formula  symmetry  system  theory  remark  result
C7H10NO5P  #2  -  rVV10  without LO-TO splitting  highest Γ-point phonon frequency 3150 cm⁻¹
PtFr2F5  #123  -  PET-MAD-S 1.6 (machine-learned potential)  -  compression modulus 30 GPa
Y6Ag4AlGa  C2/m  +2.4% biaxial strain in the (010) plane  BEEF-vdW  -  density of states within about 0.4 eV of the Fermi energy 0.914 states/eV per atom
NiB4  #166  -  HSE06  -  cell volume per atom 7.2 Å^3/atom
Zn3AsCl3  Pm  -  r2SCAN  -  conduction-band effective mass 0.26 m_0
AlNiCoTi  #131  -  HISS  -  theoretical energy band gap 0.00 eV
CoCuP2O7  #5  at 16 GPa  PBEsol+SOC  doubtful: the run may have ended in a false, metastable or unconverged electronic or spin state  maximum local spin moment 2.667 μB; magnitude of the largest atomic orbital magnetic moment 0.162 μB
FeAcLiH6  #156  -  PET-OMat-S (machine-learned potential)  -  minimum optical phonon frequency ω_min at the Γ point (imaginary modes negative) 98.51 cm⁻¹
InSnCu2  P-6m2  -  LDA  doubtful  configurational energy relative to the ordered P-3m1 structure containing 50% unlike pairs -5.752 meV per atom
HfScIr2  Pm-3m  -  MS-B86bl  -  density of states within about 0.4 eV of the Fermi energy 0.686 states/eV per atom
Pd8Mn  #139  -0.5% biaxial strain in the (110) plane  r2SCAN  -  density of states within about 0.2 eV of the Fermi energy 0.860 states/eV per atom; DOS spin polarization near EF -29.52 %; maximum local spin moment 4.258 μB; strain energy 0.415 meV per atom; average in-plane stress (σxx + σyy)/2 (tensile > 0) -0.855 GPa
Ni16RuCo  #12  -  MACE-MPA-0 (machine-learned potential)  -  compression modulus 216 GPa